First-principles data

Q: What does DFT-HSE06 give for SrVO3 in P21/m?
A: The largest spin moment on one atom is 0.803 μB.

Q: What does WC give for the (110) facet of InY₂Zn in No. 225 (thickness t = 12.8 Å)?
A: The work function is 3.7 eV.

Task: estimate the DFT-HSE06 result for a neutral missing Al atom (VAl) in Al₃Co₂Hf₃Rh in No. 157 (27-site supercell, all Δμ = 0 relative to the elemental phases) (remark: doubtful: it includes the strain energy of another functional's geometry).
Answer: formation energy 2.5 eV

Task: estimate the DFT-PBEsol result for the (100) surface of Y5Bi4Se in I4/m (19.4 Å film).
Answer: work function 3.7 eV

Task: estimate the PBEsol+SOC result for Ta substituting for U in Cs2UBr6 in Fm-3m (1 in 4) (remark: doubtful).
Answer: net spin moment of the cell 4.944 μB, largest spin moment on one atom 1.666 μB and largest orbital moment on one atom, in size 3.144 μB

Task: estimate the DFT-r2SCAN result for Y7ScO12 in Pm.
Answer: formation energy -3.8 eV per atom

Q: What does DFT-HSE06 give for Cu-site Na (NaCu) (site 2 of 2) in Cu₂GeTe₄Zn in No. 82 (1 out of 8)?
A: The substitution energy is -0.6 eV.

Task: estimate the DFT-PBEsol result for BaCrNbO₆Sr in No. 216 (remark: not the ground state; doubtful: the cell and its end members may not have kept one structure).
Answer: energy of mixing from Ba2CrNbO6 and Sr2CrNbO6 in the Fm-3m structure 5.145 meV/atom